DFT results

- HfO2:La (Pca2₁, 6.25% cation-site substitution, 1.56% of O sites vacant for charge balance), clamped to the polar phase's (111) plane at +1% biaxial strain, in its own lowest orientation, one quasi-random Hf30La2O63 cell: r2SCAN+rVV10 average QTAIM atomic charge of La 2.14 e, average QTAIM atomic charge of Hf 2.73 e, average QTAIM atomic charge of O -1.37 e